a free-standing (-111) film of 5 cation layers cut from monoclinic (P21/c) ZrO2, with 6 H2O taken up on each face per 44 Å² cell | r2SCAN+rVV10 (remark: this method missed its lab check) | surface energy (mean of both faces, relative to the crystal and free H2O at 0 K) -0.92 J m-2 | ΔE per adsorbed H2O with respect to the clean film (negative when adsorption is favored) -1.054 eV
intermetallic WAl5 in P6_322, no. 182, (10-11) surface, outer planes as cut: Al/Al/W/Al at depths of 0.0/0.3/0.6/1.0 Å | r2SCAN+rVV10//rev-vdW-DF2 (remark: not checked against measurements) | surface energy (at mid-range chemical potentials) 2.41 J m-2
freestanding (101)-oriented nonpolar Pbcn HfO2 thin film with a thickness of 8 cation layers, indexed on a 4.9 × 5.7 × 5.2 Å cell, with 3 H2O taken up on each face per 41 Å² cell | r2SCAN+rVV10 (remark: this method missed its lab check) | surface energy (mean of both faces, relative to the crystal and free H2O at 0 K) -0.06 J m-2 | ΔE per adsorbed H2O with respect to the clean film (negative when adsorption is favored) -1.695 eV
Ni2Si (dinickel silicide) in Pnma, no. 62, (110) surface, outer planes as cut: Ni/Ni/Si/Si at depths of 0.0/0.4/0.5/0.7 Å, axes: 5.0 × 3.7 × 7.0 Å | rev-vdW-DF2 (remark: not checked against measurements) | surface energy 2.21 J m-2
a free-standing (101) film of 5 cation layers cut from tetragonal (P42/nmc) Hf0.5Zr0.5O2, indexed on a 3.6 × 3.6 × 5.2 Å cell, Hf and Zr in alternate planes, with 4 H2O taken up on each face per 45 Å² cell | r2SCAN on r2SCAN+rVV10 geometries (remark: the same calculation in r2SCAN+rVV10 missed its lab check; it may have no barrier to the lower form; only metastable) | surface energy (mean of both faces, relative to the crystal and free H2O at 0 K) -0.32 J m-2 | ΔE per adsorbed H2O with respect to the clean film (negative when adsorption is favored) -1.124 eV
freestanding (001) film of orthorhombic TiO2 (brookite, space group Pbca) with a thickness of 6 cation layers, indexed on a 9.2 × 5.4 × 5.1 Å cell, with 5 HF taken up on each face per 50 Å² cell | PBEsol on r2SCAN+rVV10 geometries (remark: not checked against measurements) | surface energy (mean of both faces, relative to the crystal and free HF at 0 K) -1.07 J m-2 | ΔE per adsorbed HF with respect to the clean film (negative when adsorption is favored) -1.310 eV
unsupported w-GaN(10-10) film (P6_3mc, 7 cation layers), bare | PBEsol on r2SCAN+rVV10 geometries (remark: not checked against measurements) | surface energy (mean of both faces) 1.77 J m-2 | energy relative to bulk wurtzite (P63mc) 261.0 meV per cation | vacuum-level difference ΔE_vac between the two sides (absolute value) 0.00 eV